Computed values

Pt2InGa (P21/m) was studied in r2SCAN, where its minimum platinum–gallium bond distance d_min equals 2.53 Å and its minimum platinum–indium bond distance d_min equals 2.77 Å. Zn₂Ag₄La (I4/mmm) was studied in r2SCAN, where its shortest Zn–Zn distance equals 2.68 Å, its shortest Ag–Ag distance equals 2.76 Å and its minimum lanthanum–silver bond distance d_min equals 3.04 Å. PaCe₂Rb₃S₆ (C2/m) was studied in r2SCAN+rVV10, where its minimum protactinium–sulfur bond distance d_min equals 2.79 Å, its minimum cerium–sulfur bond distance d_min equals 2.89 Å and its minimum rubidium–sulfur bond distance d_min equals 3.30 Å. Within r2SCAN+rVV10, AuRb₆Br₂Cl₃ (C2/m) is found to have a minimum rubidium–chlorine bond distance d_min of 3.28 Å, a minimum rubidium–bromine bond distance d_min of 3.40 Å and a minimum rubidium–gold bond distance d_min of 3.41 Å. Ti₂MnBa₃O₉ (P6₃mc) was studied in r2SCAN+U, where its minimum manganese–oxygen bond distance d_min equals 1.87 Å, its minimum titanium–oxygen bond distance d_min equals 1.89 Å and its minimum barium–oxygen bond distance d_min equals 2.75 Å. Mn₂Tl₃Br₃Cl₄ (Immm) was studied in r2SCAN+U+rVV10, where its minimum manganese–chlorine bond distance d_min equals 2.45 Å, its minimum manganese–bromine bond distance d_min equals 2.65 Å, its minimum thallium–chlorine bond distance d_min equals 3.11 Å and its minimum thallium–bromine bond distance d_min equals 3.36 Å. Within r2SCAN, RhKO₃ (R3̄) is found to have a minimum rhodium–oxygen bond distance d_min of 1.95 Å and a minimum potassium–oxygen bond distance d_min of 2.55 Å. Within r2SCAN+rVV10, Sn₃Sr₁₄P₁₂ (R3) is found to have a minimum tin–phosphorus bond distance d_min of 2.53 Å and a minimum strontium–phosphorus bond distance d_min of 3.01 Å.